Within HSE06 on r²SCAN geometries, an O atom (bonded to 2 In and 2 Zn; 2.38 Å from the defect) at interstitial H (charge -1; as H on metal; nearest metals Zn at 1.7 Å, Zn at 1.8 Å, Zn at 2.4 Å, Zn at 3.0 Å and Zn at 3.3 Å) in amorphous In-Zn oxide (In:Zn = 1:3) (remark: such values missed their lab check; a learned potential made the glass; it may ionize in a larger cell; usually not the lowest form at this charge) is found to have a ¹⁷O quadrupole coupling constant (C_Q) of 3.28 MHz. Within HISS + one-dimensional multiphonon theory with HSE06 coupling, an Au atom occupying a Mg lattice site (Au_Mg) in MgO (net magnetization 1 μB (q = +2), 2 μB (q = +1)) (remark: the spin is unsure; a lower electronic state was found; from an extrapolated curve; other routes probably dominate; such values missed their lab check badly, and real capture can be far faster) is found to have a direct nonradiative multiphonon hole capture cross section at T = 300 K, initial charge state +1 of 4.1e-22 cm². Within r²SCAN on r²SCAN+rVV10 geometries, a surface Si atom (bonded to 4 O; 3.1 Å below the adsorbate-free surface's top heavy atom) beside reacted Hf(OiPr)4 (split into C9H21HfO3 (on O) and C3H7O (on Si)) on am-SiO2 with a surface concentration of 4.1 Si-CH3 moieties per nm² (surface concentration Γ = 0.34 nm⁻²) (remark: one small patch, and a learned potential made the glass; other products may be lower) is found to have a net Bader charge of the silicon atom in the ground state of 3.23 e and a Bader charge on core-ionised Si, counting the hole's positive charge of 3.51 e. Within r2SCAN, a vanadium atom occupying an Al lattice site in AlN (net magnetization 2 μB (q = 0), 3 μB (q = -1)) (remark: such energies were too low in their lab check) is found to have a vertical optical ionization energy, electron to the conduction band, initial charge state -1 of 1.46 eV, a vertical photoluminescence energy for hole capture at charge -1 of 3.45 eV and a vertical optical ionization energy, hole to the valence band, initial charge state 0 of 4.89 eV.